triclinic Pt$_{2}$CoNiGa$_{2}$ (#2) | HSE (remark: doubtful: it includes the strain energy of another functional's geometry) | enthalpy of mixing ΔH$_{mix}$ from the C2/m end members PtNiGa and PtCoGa: -26.38 meV/atom